First-principles data

Pb2BiTaO6 [No. 87] by LAK (remark: doubtful: it includes the strain energy of another functional's geometry) => E_f -2.02 eV/atom